| compound | space group | system | functional | remark | formation enthalpy [eV atom⁻¹] | experiment |
|---|---|---|---|---|---|---|
| HfTi4N5 | R-3m | - | TPSS | doubtful: it includes the strain energy of another functional's geometry | -1.79 | - |
| IrCS₄ | #14 | - | SevenNet-l3i5 (machine-learned potential) | - | 0.13 | - |
| Sb4SSe3Te2 | Cm | sheet, 1 layer | rev-vdW-DF2 | - | -0.17 | - |
| InAl₅As₆ | #164 | - | GGA-PBE | - | -0.19 | - |
| MgCdZnTe₃ | #156 | - | MACE-MPA-0 (machine-learned potential) | - | -0.61 | - |
| zircon-type BNbO₄ | - | - | GGA-PBEsol | - | -2.69 | - |
| Na3LiC2O6 | Cm | - | GGA-PBE | - | -1.76 | - |
| Ti₂PtAu | #123 | - | PET-OMat-S (machine-learned potential) | - | -0.64 | - |
| Bi₄Sb₂S₉ | - | two-dimensional crystal | vdW-DF-C09 | doubtful: it includes the strain energy of another functional's geometry | -0.41 | - |
| Cd₅ZnSe₃Te₃ | #8 | - | SevenNet-l3i5 (machine-learned potential) | - | -0.53 | - |
| Li2GeTeO6 | R3 | - | rSCAN | doubtful: it includes the strain energy of another functional's geometry | -1.78 | - |
| ordered Zr₀.₅Ti₀.₅Br | #156 | - | PBE+D3(BJ) | - | -0.99 | - |
| Ti₈Mn₄BeOs₃ | #221 | - | GGA-PBEsol | doubtful: it includes the strain energy of another functional's geometry | -0.41 | - |
| Cs2LiGaH6 | P-3m1 | - | PET-MAD-S 1.6 (machine-learned potential) | - | -0.23 | - |
| NbSSe | R3m | sheet, 1 layer | DFT-LDA | doubtful: it includes the strain energy of another functional's geometry | -1.01 | - |
| In2TeS | Pmn21 | - | PET-MAD-S 1.6 (machine-learned potential) | - | -0.53 | - |
| lanthanum aluminate (LaAlO₃) | #140 | - | DFT-LDA | doubtful: it includes the strain energy of another functional's geometry | -3.64 | LaAlO3 (perovskite, R-3c): formation enthalpy = -1801.6 kJ/mol (298 K) |
| ordered In₀.₅Ga₁.₅O₃ | #146 | - | PBEsol+D3(BJ) | doubtful: it includes the strain energy of another functional's geometry | -1.91 | - |
| CdScInSe4 | P222 | - | GGA-PBEsol | - | -0.82 | - |
| PtNi₅ | #12 | - | GGA-PBEsol | - | -0.01 | - |
| ordered Sc₀.₇₅Ga₀.₂₅N | #139 | - | GGA-PBE | - | -1.37 | - |
| SnBiSbTe₄ | #160 | - | optB88-vdW | - | -0.23 | - |
| ZrGeSi4N8 | F-43m | - | GGA-PBE | doubtful: it includes the strain energy of another functional's geometry | -0.76 | - |
| TaNbW₂Se₃S₅ | #6 | - | r²SCAN+D3(BJ) | - | -0.98 | - |